Computed values

RPBE//rev-vdW-DF2 predicts that SiH2I2 adsorbed on the mixed cobalt/silicon-terminated (100) face of CoSi already covered with 3.4 CH2CHCH2 species per square nanometer (1.17 nm² cell) (remark: the same calculation in rev-vdW-DF2 missed its lab check on clean surfaces; the layer rearranges into a higher form than its reference, and a lower one may exist; it may split as it lands) has an adsorption energy, with more negative values meaning stronger binding of 0.66 eV.
ωB97M-V/SMD//B3LYP-D4 predicts that the oxidative attack of H2O2 on the Ge–Si bond of the GeH2(SiH3)–SiH3 cluster model of SiGe in water (1 further explicit water, etchant at 1 mol/L, multistep oxidation) (remark: this method missed its lab check) has a G_rel of the reactant complex (RC) at 25 °C, with the infinitely separated reactants set to zero of 26.1 kJ mol⁻¹, a G(TS1) − G(separated reactants) for Si–O formation at 25 °C of 140.3 kJ mol⁻¹, a Gibbs free energy of the intermediate (bond intact) relative to the separated reactants at 25 °C of 136.2 kJ mol⁻¹, a Gibbs energy of the second transition state relative to the separated reactants (Ge-O forms, Ge-Si breaks and O-O breaks, 25 °C) of 136.5 kJ/mol and a ΔG(separated reactants → product complex) at 25 °C of -400.0 kJ mol⁻¹.
r²SCAN+rVV10 gives the reaction Se-Se + H2S → Se-SH + H-Se of one molecule with one Se-Se bond in a-GeSe2 (at one 2.34 Å bond picked for a low transition state and for a low product, with the attacked Se bonded to 1 Se and 1 Ge, and the leaving Se to 1 Se and 1 Ge at an angle of 101° to the bond, at the transition state) (remark: a learned potential made the glass; other bonds change too; a higher saddle may lie on the way) an imag. freq. (rest of host fixed) of 27 cm^-1, a Se···Se separation between the attacked centre and the departing atom of 3.40 Å, a Se–S distance (attacked atom to the molecule's S) of 2.22 Å, a distance d(S–H) between the molecule's S and the H being transferred of 1.36 Å and a r(leaving Se···transferred H) of 4.88 Å.
harmonic transition-state theory on RPBE//rev-vdW-DF2 gives AlH(CH3)2* dissociation to AlH(CH3)* + CH3* on Rh-precovered RhAl(110) (Al/Rh termination, 15.8 Rh adatoms nm⁻²) (1.01 nm² cell) (remark: the barrier may be far too high, as the top wasn't joined to the reactant; no saddle, as the path falls straight to the products) a reactive sticking coefficient at 300 °C (log10) of 0.0.